Relaxed structures from a DFT study of these cases:
- S on Si's site with added H near the interface of SiO2 on Si(001) (model 3)
- S on Si's site near the interface of SiO2 on Si(001) (model 3)

They can include metastable forms and reference structures, such as a clean host or a free molecule. Learned potentials proposed many of the starting structures, and made any amorphous part.

A periodic cell (H7O69SSi132, charge +1), relaxed in r2SCAN:
209
Lattice="10.8886 0 0 0 10.8886 0 0.5359 0.1607 30.0152" pbc="T T T"
O 2.841 8.154 0.146
O 8.352 2.672 0.235
Si 4.414 4.092 0.629
Si 1.681 7.069 0.596
Si 3.955 9.28 0.616
Si 1.308 1.24 0.709
Si 7.476 7.334 0.745
Si 9.154 9.064 0.719
Si 7.27 1.539 0.755
Si 9.472 3.737 0.812
Si 2.837 5.38 1.845
Si 8.354 5.477 1.944
Si 0.108 8.173 1.946
Si 5.604 8.165 1.921
Si 5.698 2.74 2.036
Si 2.854 10.879 1.962
Si 8.316 10.805 2.072
Si 0.076 2.582 2.164
Si 4.252 6.718 3.246
Si 4.259 1.341 3.307
Si 1.519 4.043 3.311
Si 1.482 9.517 3.329
Si 7.021 4.112 3.376
Si 9.744 6.744 3.353
Si 6.868 9.517 3.387
Si 9.661 1.213 3.491
Si 2.878 8.1 4.616
Si 2.886 2.686 4.672
Si 8.325 2.677 4.736
Si 0.188 5.384 4.717
Si 5.591 5.409 4.692
Si 8.306 8.113 4.665
Si 5.558 10.877 4.741
Si 0.17 10.792 4.794
Si 1.549 6.757 6.046
Si 6.963 6.754 6.048
Si 4.203 9.46 6.037
Si 1.535 1.315 6.062
Si 6.95 1.325 6.086
Si 4.245 4.037 6.05
Si 9.717 4.011 6.074
Si 9.662 9.432 6.085
Si 0.178 2.65 7.439
Si 5.595 2.681 7.423
Si 2.894 5.394 7.419
Si 8.334 5.374 7.396
Si 0.159 8.084 7.417
Si 5.581 8.102 7.392
Si 2.862 10.82 7.413
Si 8.313 10.82 7.428
Si 4.239 1.296 8.746
Si 9.69 1.285 8.79
Si 1.558 4.006 8.781
Si 6.974 4.029 8.774
Si 9.711 6.699 8.767
Si 4.234 6.763 8.798
Si 6.945 9.429 8.761
Si 1.499 9.461 8.781
Si 2.924 2.645 10.146
Si 8.323 2.658 10.136
Si 0.202 5.357 10.128
Si 5.615 5.388 10.127
Si 8.32 8.04 10.098
Si 5.559 10.792 10.076
Si 2.854 8.121 10.167
Si 11.04 10.806 10.156
Si 6.931 1.228 11.407
Si 1.558 1.282 11.485
Si 4.285 4.04 11.516
Si 9.742 3.995 11.482
Si 1.541 6.698 11.529
Si 6.949 6.726 11.522
Si 9.655 9.389 11.451
Si 4.213 9.511 11.515
Si 8.238 10.725 12.748
Si 5.59 2.549 12.795
Si 0.234 2.648 12.831
Si 8.375 5.348 12.833
Si 10.95 7.994 12.831
Si 5.601 8.158 12.827
Si 2.97 5.398 12.922
Si 2.87 10.864 12.939
Si 9.688 1.162 13.951
S 7.14 3.756 13.95
Si 1.437 9.357 14.143
Si 1.567 4.042 14.225
Si 6.887 9.498 14.248
Si 4.315 6.867 14.262
Si 4.208 1.412 14.385
Si 9.585 6.728 14.361
Si 8.441 2.505 15.327
Si 10.914 10.691 15.397
Si 11.075 5.377 15.576
Si 2.817 8.124 15.552
H 6.721 5.187 15.701
Si 8.227 8.198 15.678
Si 5.549 10.87 15.659
Si 3.062 3.036 15.775
O 1.05 0.889 16.071
Si 5.614 6.091 16.064
Si 10.02 3.626 16.674
Si 7.206 1.181 16.848
Si 1.708 6.566 16.935
Si 3.949 9.653 16.902
Si 9.377 9.791 16.91
Si 4.119 4.701 17.051
Si 0.776 2.014 17.206
O 2.285 2.635 17.222
O 8.338 0.105 17.364
Si 6.901 7.416 17.477
H 3.004 10.636 17.498
O 2.808 5.542 17.584
H 9.429 3.981 17.976
O 6.764 2.149 18.074
O 0.982 7.333 18.163
O 4.893 4.005 18.298
O 9.875 9.058 18.286
O 11.137 1.254 18.528
Si 5.336 8.756 18.513
Si 6.279 3.449 18.913
O 7.455 4.575 18.925
O 9.53 6.464 18.951
Si 10.544 7.741 18.978
Si 7.946 6.113 19.206
O 5.845 10.07 19.347
O 4.753 7.673 19.608
Si 10.912 1.293 20.135
O 5.923 3.009 20.409
O 9.329 1.27 20.537
O 10.989 8.174 20.465
O 0.723 2.655 20.615
O 0.678 10.817 20.729
O 7.758 6.381 20.799
Si 5.603 10.512 20.892
O 4.553 0.835 21.005
O 3.305 3.113 20.978
Si 4.575 7.734 21.228
Si 4.711 2.416 21.307
O 7.021 0.136 21.443
O 1.581 5.037 21.406
Si 10.903 9.495 21.406
Si 1.809 3.419 21.535
O 3.046 7.333 21.547
Si 8.592 0.348 21.668
O 4.983 9.239 21.687
O 9.326 9.792 21.654
O 5.524 6.689 22.002
Si 7.028 6.152 22.236
Si 2.324 6.125 22.351
O 7.028 4.59 22.678
O 5.178 2.655 22.833
O 0.769 9.217 22.794
O 1.558 2.843 23.019
O 8.772 1.043 23.105
O 3.462 5.283 23.136
O 7.712 7.017 23.415
O 1.326 6.74 23.45
Si 6.223 3.572 23.663
H 2.012 3.23 23.776
Si 0.669 8.118 23.975
O 10.027 7.805 24.298
Si 8.076 1.232 24.546
O 7.19 2.591 24.504
O 5.375 4.478 24.704
Si 3.91 5.15 24.675
Si 8.602 7.251 24.747
O 7.171 10.808 24.907
O 2.773 4.168 25.3
O 1.397 8.675 25.284
O 3.969 6.6 25.368
O 8.758 5.834 25.534
O 9.283 1.423 25.601
O 7.965 8.383 25.718
O 5.439 8.818 25.714
Si 6.875 9.563 25.919
H 2.857 10.652 25.885
O 0.75 2.67 26.146
Si 4.528 7.677 26.442
Si 2.169 9.487 26.448
Si 2.027 3.551 26.595
Si 10.156 2.237 26.679
O 9.374 3.624 27.01
Si 8.971 5.198 27.01
O 3.261 8.451 27.091
O 3.094 2.607 27.354
O 5.263 4.145 27.425
O 6.92 10.19 27.416
O 1.609 4.792 27.533
O 5.383 6.831 27.541
O 1.104 9.993 27.559
O 5.357 1.437 27.741
O 10.163 6.038 27.749
O 7.583 5.352 27.814
O 10.37 1.215 27.927
Si 4.55 2.808 28.019
Si 6.003 5.437 28.095
Si 6.144 0.225 28.486
Si 0.585 5.51 28.55
Si 11.022 10.766 28.588
O 9.914 9.72 29.162
O 1.403 6.694 29.284
H 7.722 7.257 29.329
O 5.105 10.173 29.3
O 7.216 0.915 29.471
O 4.41 3.091 29.61
O 10.959 4.402 29.603
H 2.363 2.31 29.704
O 5.764 5.341 29.706
O 0.937 0.288 29.93

A periodic cell (H7O69SSi132, charge +2, net moment 1 μB), relaxed in r2SCAN:
209
Lattice="10.8886 0 0 0 10.8886 0 0.5359 0.1607 30.0152" pbc="T T T"
O 8.333 2.699 0.248
O 2.816 8.192 0.154
Si 4.405 4.103 0.603
Si 1.659 7.099 0.577
Si 3.94 9.314 0.604
Si 1.287 1.273 0.682
Si 7.257 1.556 0.744
Si 7.451 7.365 0.739
Si 9.137 9.09 0.711
Si 9.45 3.773 0.811
Si 2.828 5.409 1.844
Si 5.586 8.202 1.932
Si 2.836 0.035 1.958
Si 5.679 2.766 2.048
Si 8.327 5.516 1.958
Si 0.09 8.208 1.962
Si 8.31 10.835 2.09
Si 0.069 2.617 2.161
Si 4.227 6.763 3.244
Si 4.235 1.38 3.314
Si 1.499 4.087 3.31
Si 1.464 9.566 3.324
Si 6.989 4.16 3.379
Si 9.719 6.787 3.364
Si 6.849 9.559 3.395
Si 9.642 1.27 3.49
Si 2.86 8.152 4.636
Si 2.866 2.736 4.689
Si 0.171 5.432 4.732
Si 5.567 5.471 4.718
Si 8.287 8.163 4.691
Si 5.541 0.038 4.759
Si 8.303 2.737 4.757
Si 0.152 10.844 4.809
Si 1.513 1.372 6.079
Si 6.926 1.387 6.098
Si 4.22 4.094 6.063
Si 9.695 4.074 6.093
Si 1.528 6.812 6.058
Si 6.938 6.82 6.077
Si 4.185 9.516 6.055
Si 9.639 9.494 6.101
Si 5.575 2.748 7.448
Si 8.31 5.44 7.429
Si 2.873 5.455 7.446
Si 0.141 8.143 7.436
Si 5.565 8.183 7.438
Si 2.847 10.88 7.441
Si 0.155 2.712 7.468
Si 8.294 10.897 7.451
Si 4.212 1.375 8.773
Si 9.662 1.357 8.822
Si 1.522 4.081 8.809
Si 6.952 4.092 8.803
Si 4.226 6.816 8.819
Si 9.678 6.783 8.79
Si 1.48 9.521 8.797
Si 6.923 9.544 8.805
Si 8.292 8.142 10.121
Si 5.543 10.925 10.15
Si 2.889 2.716 10.175
Si 8.31 2.743 10.183
Si 11.032 5.42 10.158
Si 5.618 5.464 10.17
Si 2.843 8.177 10.175
Si 11.019 10.87 10.177
Si 1.518 1.352 11.511
Si 6.918 1.381 11.524
Si 4.263 4.111 11.538
Si 1.501 6.768 11.519
Si 6.987 6.793 11.546
Si 9.632 9.479 11.489
Si 4.194 9.58 11.519
Si 9.663 4.108 11.553
Si 11.065 2.726 12.839
Si 10.942 8.061 12.839
Si 5.602 8.223 12.799
Si 8.215 10.814 12.81
Si 5.483 2.65 12.928
Si 2.901 5.443 12.901
Si 2.83 10.9 12.937
Si 8.253 5.378 12.963
Si 9.61 1.312 14.02
Si 1.411 9.418 14.138
Si 1.547 4.058 14.236
Si 4.279 6.905 14.173
Si 9.617 6.757 14.318
Si 6.882 9.516 14.269
Si 4.153 1.369 14.411
S 6.717 3.931 14.654
Si 10.867 10.754 15.401
Si 2.81 8.158 15.537
Si 8.429 2.579 15.573
H 5.883 3.188 15.563
Si 11.084 5.403 15.588
Si 8.267 8.189 15.644
Si 5.557 10.875 15.69
Si 3.015 2.973 15.769
Si 5.672 5.87 15.762
O 1.052 0.9 16.084
Si 10.096 3.673 16.795
Si 4.167 4.611 16.931
Si 1.761 6.561 16.915
Si 3.976 9.621 16.915
Si 9.391 9.754 16.929
Si 7.213 1.118 16.967
Si 0.795 1.996 17.253
O 2.303 2.617 17.259
Si 6.94 7.163 17.297
O 8.317 10.893 17.447
O 2.964 5.591 17.468
H 3.059 10.564 17.612
O 6.726 1.999 18.24
O 4.988 3.992 18.18
H 9.653 4.029 18.151
O 1.051 7.234 18.206
O 9.964 8.995 18.257
Si 5.358 8.553 18.42
O 11.152 1.189 18.54
Si 6.291 3.401 18.929
O 7.53 4.458 18.903
O 9.551 6.429 18.954
Si 10.599 7.68 18.984
Si 7.981 6.012 19.167
O 5.966 9.839 19.25
O 4.772 7.506 19.537
Si 10.904 1.219 20.145
O 5.841 3.115 20.428
O 9.317 1.163 20.507
O 11.025 8.115 20.474
O 0.672 2.593 20.643
O 7.715 6.307 20.743
O 0.694 10.758 20.743
O 4.657 0.785 20.787
Si 5.643 10.399 20.754
O 3.251 2.956 21.029
Si 4.552 7.651 21.153
Si 4.705 2.332 21.275
O 1.575 4.955 21.397
Si 10.934 9.43 21.421
O 7.036 10.874 21.384
O 3.025 7.249 21.475
O 4.915 9.184 21.548
Si 8.592 0.246 21.648
Si 1.767 3.337 21.567
O 9.356 9.708 21.676
O 5.507 6.658 21.981
Si 7.001 6.091 22.197
Si 2.321 6.058 22.319
O 6.982 4.532 22.649
O 5.204 2.504 22.804
O 0.803 9.159 22.809
O 8.742 0.982 23.067
O 1.484 2.808 23.061
O 3.472 5.232 23.104
O 1.347 6.681 23.439
O 7.698 6.955 23.371
Si 6.202 3.488 23.628
H 1.936 3.207 23.812
Si 0.666 8.044 23.97
O 10.016 7.724 24.245
Si 8.086 1.2 24.52
O 7.204 2.557 24.485
Si 3.911 5.113 24.645
O 5.337 4.367 24.677
Si 8.582 7.202 24.704
O 7.185 10.785 24.914
O 2.74 4.191 25.299
O 4.024 6.567 25.328
O 1.341 8.581 25.319
O 8.72 5.793 25.512
O 9.31 1.41 25.555
O 7.96 8.346 25.677
O 5.439 8.813 25.711
H 2.817 10.581 25.829
Si 6.886 9.536 25.91
O 0.754 2.676 26.157
Si 4.538 7.652 26.414
Si 2.147 9.426 26.434
Si 2.034 3.553 26.6
Si 10.155 2.226 26.652
O 9.36 3.6 27.004
Si 8.969 5.178 26.986
O 3.257 8.402 27.068
O 3.118 2.602 27.329
O 5.295 4.139 27.418
O 6.935 10.161 27.416
O 5.397 6.824 27.527
O 1.64 4.771 27.582
O 1.118 9.965 27.571
O 5.382 1.436 27.731
O 10.182 6.025 27.688
O 7.608 5.356 27.837
O 10.364 1.197 27.901
Si 4.57 2.805 27.997
Si 6.023 5.438 28.084
Si 6.159 0.217 28.467
Si 0.583 5.524 28.532
Si 11.026 10.761 28.569
O 9.909 9.728 29.161
O 1.38 6.726 29.274
H 7.694 7.288 29.325
O 5.104 10.186 29.293
O 7.22 0.91 29.473
O 4.411 3.094 29.594
O 10.925 4.453 29.611
H 2.335 2.351 29.679
O 5.763 5.352 29.698
O 0.928 0.307 29.919

A periodic cell (H7O69SSi132, charge +3), relaxed in r2SCAN:
209
Lattice="10.8886 0 0 0 10.8886 0 0.5359 0.1607 30.0152" pbc="T T T"
O 2.818 8.191 0.157
O 8.34 2.694 0.252
Si 4.408 4.098 0.581
Si 1.66 7.096 0.559
Si 3.946 9.312 0.589
Si 1.288 1.261 0.661
Si 7.26 1.551 0.727
Si 7.452 7.354 0.722
Si 9.135 9.083 0.69
Si 9.459 3.771 0.799
Si 2.835 5.406 1.843
Si 5.594 8.195 1.927
Si 2.838 0.032 1.953
Si 5.679 2.759 2.042
Si 8.328 5.511 1.957
Si 0.088 8.206 1.958
Si 8.316 10.828 2.087
Si 0.085 2.613 2.153
Si 4.23 6.761 3.233
Si 4.238 1.375 3.305
Si 1.504 4.086 3.303
Si 1.467 9.562 3.311
Si 6.988 4.154 3.367
Si 9.72 6.784 3.357
Si 6.853 9.554 3.387
Si 9.647 1.271 3.473
Si 2.865 8.149 4.639
Si 2.871 2.732 4.691
Si 0.175 5.429 4.731
Si 5.573 5.47 4.717
Si 8.292 8.16 4.694
Si 5.544 0.034 4.757
Si 8.307 2.731 4.758
Si 0.156 10.839 4.806
Si 1.512 1.37 6.073
Si 6.927 1.384 6.093
Si 4.223 4.096 6.057
Si 9.696 4.074 6.087
Si 1.528 6.81 6.054
Si 6.939 6.82 6.074
Si 4.187 9.517 6.052
Si 9.64 9.496 6.097
Si 8.312 5.438 7.433
Si 0.146 8.142 7.44
Si 5.566 8.182 7.443
Si 2.849 10.879 7.446
Si 0.158 2.71 7.473
Si 5.579 2.747 7.452
Si 2.877 5.454 7.45
Si 8.296 10.895 7.458
Si 4.209 1.379 8.772
Si 9.661 1.36 8.823
Si 1.523 4.082 8.808
Si 6.951 4.094 8.804
Si 4.225 6.819 8.82
Si 9.676 6.786 8.789
Si 1.479 9.524 8.8
Si 6.921 9.546 8.806
Si 8.293 8.144 10.129
Si 2.89 2.717 10.186
Si 8.31 2.745 10.192
Si 11.033 5.422 10.162
Si 5.617 5.465 10.177
Si 2.844 8.178 10.184
Si 5.542 10.927 10.156
Si 11.018 10.871 10.185
Si 1.513 1.356 11.517
Si 6.913 1.387 11.528
Si 4.257 4.119 11.544
Si 1.495 6.774 11.523
Si 6.984 6.798 11.549
Si 9.627 9.486 11.496
Si 4.191 9.585 11.523
Si 9.662 4.112 11.556
Si 10.938 8.066 12.848
Si 5.599 8.228 12.809
Si 8.208 10.82 12.819
Si 5.476 2.654 12.937
Si 11.062 2.728 12.852
Si 2.895 5.448 12.909
Si 2.825 10.901 12.945
Si 8.26 5.389 12.965
Si 9.602 1.317 14.03
Si 1.409 9.42 14.147
Si 1.543 4.064 14.243
Si 4.274 6.909 14.179
Si 9.616 6.762 14.329
Si 6.879 9.52 14.278
Si 4.149 1.368 14.415
S 6.702 3.926 14.669
Si 10.865 10.758 15.41
Si 2.807 8.16 15.548
Si 8.426 2.579 15.593
H 5.856 3.193 15.562
Si 11.08 5.404 15.601
Si 8.268 8.194 15.653
Si 5.552 10.875 15.7
Si 3.016 2.975 15.777
Si 5.661 5.883 15.778
O 1.052 0.914 16.073
Si 10.095 3.675 16.811
Si 4.162 4.616 16.947
Si 1.756 6.565 16.929
Si 3.971 9.623 16.925
Si 9.393 9.757 16.944
Si 7.209 1.116 16.982
Si 0.797 1.994 17.259
O 2.305 2.617 17.263
Si 6.941 7.167 17.306
O 2.956 5.591 17.479
O 8.313 10.891 17.454
H 3.051 10.569 17.614
O 6.72 2.001 18.247
O 4.989 3.994 18.185
H 9.655 4.032 18.168
O 1.048 7.242 18.214
O 9.962 8.996 18.267
Si 5.356 8.558 18.431
O 11.15 1.173 18.533
Si 6.291 3.403 18.941
O 7.53 4.459 18.9
O 9.55 6.431 18.956
Si 10.597 7.682 18.999
Si 7.983 6.01 19.176
O 5.962 9.847 19.25
O 4.776 7.505 19.541
Si 10.908 1.217 20.143
O 5.843 3.121 20.438
O 9.321 1.164 20.504
O 11.022 8.117 20.486
O 0.679 2.597 20.618
O 7.711 6.305 20.746
O 0.7 10.76 20.746
O 4.659 0.789 20.791
Si 5.644 10.404 20.76
O 3.253 2.961 21.029
Si 4.552 7.652 21.159
Si 4.704 2.335 21.283
O 1.574 4.959 21.386
Si 10.939 9.437 21.432
O 7.041 10.876 21.382
O 3.023 7.252 21.472
O 4.918 9.185 21.549
Si 1.765 3.341 21.555
Si 8.595 0.253 21.651
O 9.362 9.718 21.691
O 5.505 6.657 21.986
Si 6.998 6.089 22.202
Si 2.318 6.059 22.313
O 6.983 4.532 22.655
O 5.202 2.506 22.812
O 0.813 9.164 22.817
O 1.468 2.809 23.046
O 8.737 1 23.064
O 3.469 5.23 23.096
O 1.347 6.678 23.436
O 7.699 6.958 23.369
Si 6.201 3.49 23.634
H 1.928 3.201 23.796
Si 0.67 8.042 23.971
O 10.019 7.726 24.244
Si 8.082 1.204 24.518
O 7.198 2.56 24.499
Si 3.907 5.115 24.636
O 5.334 4.373 24.68
Si 8.586 7.201 24.699
O 7.186 10.782 24.906
O 2.738 4.191 25.291
O 4.014 6.568 25.325
O 1.342 8.571 25.326
O 8.724 5.789 25.505
O 9.305 1.404 25.559
O 7.964 8.341 25.678
O 5.442 8.81 25.701
H 2.814 10.583 25.82
Si 6.889 9.53 25.896
O 0.753 2.67 26.15
Si 4.538 7.653 26.405
Si 2.152 9.425 26.427
Si 10.155 2.223 26.646
Si 2.033 3.547 26.586
O 9.365 3.599 27.008
Si 8.97 5.175 26.976
O 3.266 8.409 27.07
O 3.117 2.597 27.32
O 5.296 4.136 27.414
O 6.937 10.154 27.408
O 5.396 6.824 27.522
O 1.642 4.761 27.578
O 1.129 9.964 27.575
O 5.385 1.434 27.725
O 10.181 6.025 27.685
O 7.611 5.354 27.833
O 10.367 1.199 27.904
Si 4.568 2.802 27.982
Si 6.025 5.438 28.068
Si 6.164 0.213 28.45
Si 0.585 5.522 28.515
Si 11.026 10.758 28.558
O 9.905 9.721 29.147
O 1.384 6.724 29.262
H 7.693 7.271 29.31
O 5.11 10.187 29.288
O 7.226 0.904 29.463
H 2.337 2.325 29.647
O 4.406 3.089 29.585
O 10.933 4.461 29.611
O 5.766 5.35 29.69
O 0.911 0.293 29.927

A periodic cell (H7O69SSi132, charge +1), relaxed in r2SCAN:
209
Lattice="10.8886 0 0 0 10.8886 0 0.5359 0.1607 30.0152" pbc="T T T"
O 8.327 2.703 0.242
O 2.819 8.188 0.15
Si 4.405 4.104 0.627
Si 1.663 7.097 0.598
Si 3.938 9.311 0.619
Si 1.292 1.279 0.708
Si 9.145 9.093 0.738
Si 7.255 1.56 0.764
Si 9.443 3.771 0.824
Si 7.457 7.373 0.76
Si 2.825 5.408 1.842
Si 5.584 8.205 1.935
Si 2.838 0.031 1.963
Si 5.684 2.768 2.049
Si 8.331 5.516 1.959
Si 0.097 8.204 1.962
Si 8.306 10.841 2.089
Si 0.054 2.615 2.168
Si 4.236 1.383 3.32
Si 1.496 4.084 3.315
Si 4.228 6.759 3.254
Si 1.463 9.564 3.339
Si 6.993 4.161 3.391
Si 9.722 6.786 3.369
Si 6.848 9.562 3.401
Si 9.639 1.262 3.509
Si 2.86 8.149 4.627
Si 2.864 2.735 4.683
Si 0.171 5.43 4.729
Si 5.566 5.467 4.713
Si 8.286 8.164 4.682
Si 5.539 0.037 4.756
Si 8.303 2.734 4.751
Si 0.152 10.843 4.808
Si 1.513 1.371 6.082
Si 6.925 1.388 6.099
Si 4.217 4.092 6.065
Si 9.693 4.071 6.093
Si 1.527 6.812 6.058
Si 6.938 6.82 6.074
Si 4.182 9.514 6.054
Si 9.637 9.491 6.101
Si 5.572 2.746 7.44
Si 8.308 5.439 7.418
Si 2.87 5.454 7.438
Si 0.137 8.141 7.427
Si 5.564 8.181 7.428
Si 2.845 10.879 7.432
Si 8.293 10.894 7.442
Si 0.154 2.71 7.46
Si 4.21 1.372 8.769
Si 9.66 1.355 8.817
Si 1.517 4.08 8.805
Si 6.949 4.091 8.796
Si 4.224 6.816 8.813
Si 9.675 6.78 8.786
Si 1.477 9.52 8.792
Si 6.921 9.541 8.8
Si 8.291 8.139 10.111
Si 5.54 10.921 10.139
Si 2.885 2.714 10.163
Si 8.307 2.74 10.171
Si 11.028 5.419 10.151
Si 5.614 5.461 10.16
Si 2.84 8.176 10.165
Si 11.017 10.868 10.168
Si 1.517 1.35 11.503
Si 6.917 1.375 11.513
Si 4.26 4.107 11.528
Si 9.661 4.1 11.547
Si 1.499 6.766 11.512
Si 6.981 6.79 11.539
Si 9.63 9.476 11.482
Si 4.191 9.578 11.511
Si 11.066 2.722 12.83
Si 10.941 8.059 12.83
Si 5.598 8.223 12.791
Si 8.216 10.812 12.801
Si 5.484 2.647 12.911
Si 2.902 5.441 12.891
Si 2.83 10.899 12.929
Si 8.256 5.38 12.954
Si 9.613 1.308 14.012
Si 1.409 9.418 14.131
Si 1.547 4.057 14.227
Si 4.277 6.906 14.167
Si 9.617 6.757 14.315
Si 6.88 9.515 14.261
Si 4.155 1.371 14.402
S 6.728 3.94 14.639
Si 10.866 10.752 15.394
Si 2.807 8.158 15.529
Si 8.427 2.579 15.557
H 5.893 3.198 15.553
Si 11.084 5.401 15.58
Si 8.263 8.188 15.639
Si 5.557 10.875 15.682
Si 3.015 2.973 15.759
Si 5.674 5.867 15.75
O 1.052 0.889 16.091
Si 10.095 3.669 16.783
Si 4.168 4.611 16.919
Si 1.762 6.559 16.906
Si 3.977 9.618 16.908
Si 9.388 9.753 16.918
Si 7.214 1.12 16.955
Si 0.795 1.997 17.246
O 2.303 2.618 17.253
Si 6.935 7.163 17.292
O 8.318 10.895 17.443
O 2.966 5.591 17.463
H 3.064 10.559 17.613
H 9.65 4.024 18.141
O 6.73 1.999 18.233
O 4.987 3.993 18.175
O 1.05 7.228 18.201
O 9.964 8.995 18.25
Si 5.357 8.551 18.415
O 11.155 1.204 18.545
Si 6.291 3.401 18.919
O 7.529 4.458 18.904
O 9.548 6.431 18.955
Si 10.598 7.68 18.974
Si 7.977 6.014 19.163
O 5.966 9.837 19.251
O 4.773 7.508 19.541
Si 10.904 1.226 20.146
O 5.841 3.112 20.42
O 9.317 1.17 20.512
O 11.026 8.117 20.464
O 0.671 2.595 20.658
O 7.714 6.306 20.743
O 0.692 10.761 20.741
O 4.654 0.784 20.785
Si 5.643 10.4 20.751
O 3.252 2.957 21.028
Si 4.556 7.653 21.155
Si 4.707 2.332 21.27
O 1.58 4.957 21.404
Si 10.931 9.43 21.413
O 7.035 10.881 21.381
O 3.028 7.251 21.482
Si 8.591 0.248 21.649
Si 1.772 3.338 21.574
O 4.917 9.187 21.551
O 9.352 9.708 21.664
O 5.511 6.662 21.986
Si 7.004 6.092 22.199
Si 2.322 6.062 22.328
O 6.981 4.532 22.649
O 5.205 2.505 22.799
O 0.798 9.161 22.802
O 8.742 0.972 23.072
O 1.498 2.81 23.071
O 3.47 5.236 23.115
O 1.34 6.686 23.438
O 7.708 6.952 23.373
Si 6.202 3.487 23.628
H 1.947 3.211 23.823
Si 0.665 8.053 23.972
O 10.015 7.739 24.252
Si 8.088 1.197 24.527
O 7.205 2.554 24.479
O 5.335 4.362 24.676
Si 3.909 5.111 24.658
Si 8.584 7.205 24.713
O 7.184 10.784 24.92
O 2.737 4.189 25.305
O 4.027 6.567 25.334
O 1.353 8.596 25.308
O 8.73 5.798 25.517
O 9.316 1.413 25.553
O 7.955 8.348 25.679
O 5.436 8.814 25.721
H 2.827 10.583 25.847
Si 6.882 9.539 25.925
O 0.756 2.676 26.166
Si 4.537 7.651 26.428
Si 2.147 9.431 26.444
Si 2.034 3.553 26.616
Si 10.157 2.225 26.662
O 9.357 3.6 26.999
Si 8.973 5.179 26.996
O 3.251 8.397 27.071
O 3.122 2.605 27.336
O 5.295 4.14 27.421
O 6.933 10.166 27.424
O 5.397 6.821 27.533
O 1.638 4.776 27.585
O 1.105 9.965 27.564
O 5.382 1.435 27.734
O 10.187 6.023 27.694
O 7.606 5.358 27.832
O 10.358 1.191 27.902
Si 4.574 2.806 28.012
Si 6.022 5.435 28.099
Si 6.157 0.219 28.487
Si 0.584 5.522 28.552
Si 11.026 10.761 28.584
O 9.917 9.73 29.178
O 1.38 6.722 29.287
H 7.705 7.296 29.343
O 5.099 10.183 29.297
O 7.217 0.914 29.483
O 4.421 3.096 29.603
O 10.921 4.441 29.612
H 2.343 2.37 29.716
O 5.765 5.349 29.706
O 0.95 0.318 29.908
